{"formula": "Ca-La-Cu compound CaLaCu4", "sg": "No. 71", "xc": "DFT (r2SCAN)", "rms Fermi velocity √⟨v_F²⟩ [×10⁶ m/s]": 0.49, "logarithmic moment ωln of the Eliashberg function [meV]": 9.6, "α²F(ω)/ω-weighted RMS phonon energy [meV]": 12, "λ⟨ω²⟩ [meV²]": 68, "λ-weighted median phonon energy [meV]": 9.9, "ħω_max [meV]": 26}
{"formula": "SrPtSb (strontium platinum antimonide)", "sg": "No. 187", "xc": "DFT (r2SCAN)", "rms Fermi velocity √⟨v_F²⟩ [×10⁶ m/s]": 0.72, "logarithmic moment ωln of the Eliashberg function [meV]": 8.3, "α²F(ω)/ω-weighted RMS phonon energy [meV]": 10, "λ⟨ω²⟩ [meV²]": 56, "λ-weighted median phonon energy [meV]": 7.3, "ħω_max [meV]": 24}
{"formula": "Mg2Tl", "sg": "P-62m", "xc": "PBEsol+SOC", "rms Fermi velocity √⟨v_F²⟩ [×10⁶ m/s]": 0.81, "logarithmic moment ωln of the Eliashberg function [meV]": 8.1, "α²F(ω)/ω-weighted RMS phonon energy [meV]": 14, "λ⟨ω²⟩ [meV²]": 97, "λ-weighted median phonon energy [meV]": 6.6, "ħω_max [meV]": 29}
{"formula": "W-Mo compound WMo3", "sg": "No. 10", "xc": "DFT (r2SCAN)", "rms Fermi velocity √⟨v_F²⟩ [×10⁶ m/s]": 0.89, "logarithmic moment ωln of the Eliashberg function [meV]": 22, "α²F(ω)/ω-weighted RMS phonon energy [meV]": 24, "λ⟨ω²⟩ [meV²]": 210, "λ-weighted median phonon energy [meV]": 23, "ħω_max [meV]": 34}
{"formula": "Zr8C5N3", "sg": "No. 166", "xc": "DFT (r2SCAN)", "rms Fermi velocity √⟨v_F²⟩ [×10⁶ m/s]": 0.86, "logarithmic moment ωln of the Eliashberg function [meV]": 40, "α²F(ω)/ω-weighted RMS phonon energy [meV]": 49, "λ⟨ω²⟩ [meV²]": 990, "λ-weighted median phonon energy [meV]": 52, "ħω_max [meV]": 82}
{"formula": "Y-Ni-Sn compound Y2Ni2Sn", "sg": "No. 71", "xc": "PBEsol+SOC", "rms Fermi velocity √⟨v_F²⟩ [×10⁶ m/s]": 0.38, "logarithmic moment ωln of the Eliashberg function [meV]": 13, "α²F(ω)/ω-weighted RMS phonon energy [meV]": 15, "λ⟨ω²⟩ [meV²]": 86, "λ-weighted median phonon energy [meV]": 14, "ħω_max [meV]": 28}
{"formula": "Sr2PdAu3Al4", "sg": "P-4m2", "xc": "DFT (r2SCAN)", "rms Fermi velocity √⟨v_F²⟩ [×10⁶ m/s]": 0.65, "logarithmic moment ωln of the Eliashberg function [meV]": 10, "α²F(ω)/ω-weighted RMS phonon energy [meV]": 17, "λ⟨ω²⟩ [meV²]": 140, "λ-weighted median phonon energy [meV]": 8.9, "ħω_max [meV]": 36}
{"formula": "K", "sg": "Im-3m", "xc": "DFT (r2SCAN)", "rms Fermi velocity √⟨v_F²⟩ [×10⁶ m/s]": 0.84, "logarithmic moment ωln of the Eliashberg function [meV]": 6.4, "α²F(ω)/ω-weighted RMS phonon energy [meV]": 7.4, "λ⟨ω²⟩ [meV²]": 5.7, "λ-weighted median phonon energy [meV]": 7.8, "ħω_max [meV]": 9.8}
{"formula": "La3Pd3Ge (lanthanum palladium germanide)", "sg": "No. 44", "xc": "DFT (r2SCAN)", "rms Fermi velocity √⟨v_F²⟩ [×10⁶ m/s]": 0.38, "logarithmic moment ωln of the Eliashberg function [meV]": 7.8, "α²F(ω)/ω-weighted RMS phonon energy [meV]": 9.8, "λ⟨ω²⟩ [meV²]": 47, "λ-weighted median phonon energy [meV]": 8.3, "ħω_max [meV]": 28}
{"formula": "C14 Laves phase BaMg2", "xc": "DFT (r2SCAN)", "rms Fermi velocity √⟨v_F²⟩ [×10⁶ m/s]": 0.41, "logarithmic moment ωln of the Eliashberg function [meV]": 9.9, "α²F(ω)/ω-weighted RMS phonon energy [meV]": 13, "λ⟨ω²⟩ [meV²]": 73, "λ-weighted median phonon energy [meV]": 8.1, "ħω_max [meV]": 27}
{"formula": "Ca-Y-Zn compound Ca5YZn6", "sg": "No. 65", "xc": "DFT (r2SCAN)", "rms Fermi velocity √⟨v_F²⟩ [×10⁶ m/s]": 0.59, "logarithmic moment ωln of the Eliashberg function [meV]": 11, "α²F(ω)/ω-weighted RMS phonon energy [meV]": 14, "λ⟨ω²⟩ [meV²]": 82, "λ-weighted median phonon energy [meV]": 10, "ħω_max [meV]": 24}
{"formula": "fluorite-type AuIn2", "xc": "PBEsol+SOC", "rms Fermi velocity √⟨v_F²⟩ [×10⁶ m/s]": 1.12, "logarithmic moment ωln of the Eliashberg function [meV]": 8.2, "α²F(ω)/ω-weighted RMS phonon energy [meV]": 11, "λ⟨ω²⟩ [meV²]": 45, "λ-weighted median phonon energy [meV]": 9.3, "ħω_max [meV]": 18}
{"formula": "Sn4As3", "sg": "R-3m", "xc": "PBEsol+SOC", "rms Fermi velocity √⟨v_F²⟩ [×10⁶ m/s]": 0.94, "logarithmic moment ωln of the Eliashberg function [meV]": 12, "α²F(ω)/ω-weighted RMS phonon energy [meV]": 14, "λ⟨ω²⟩ [meV²]": 89, "λ-weighted median phonon energy [meV]": 14, "ħω_max [meV]": 20}
{"formula": "hexagonal C40 titanium disilicide", "xc": "DFT (r2SCAN)", "rms Fermi velocity √⟨v_F²⟩ [×10⁶ m/s]": 0.59, "logarithmic moment ωln of the Eliashberg function [meV]": 31, "α²F(ω)/ω-weighted RMS phonon energy [meV]": 34, "λ⟨ω²⟩ [meV²]": 390, "λ-weighted median phonon energy [meV]": 33, "ħω_max [meV]": 53}
{"formula": "Ba-Rh-In compound BaRhIn2", "sg": "No. 63", "xc": "DFT (r2SCAN)", "rms Fermi velocity √⟨v_F²⟩ [×10⁶ m/s]": 0.59, "logarithmic moment ωln of the Eliashberg function [meV]": 9.4, "α²F(ω)/ω-weighted RMS phonon energy [meV]": 11, "λ⟨ω²⟩ [meV²]": 48, "λ-weighted median phonon energy [meV]": 10, "ħω_max [meV]": 20}
{"formula": "Zr2Ga3", "sg": "Fdd2", "xc": "DFT (r2SCAN)", "rms Fermi velocity √⟨v_F²⟩ [×10⁶ m/s]": 0.41, "logarithmic moment ωln of the Eliashberg function [meV]": 17, "α²F(ω)/ω-weighted RMS phonon energy [meV]": 19, "λ⟨ω²⟩ [meV²]": 130, "λ-weighted median phonon energy [meV]": 18, "ħω_max [meV]": 31}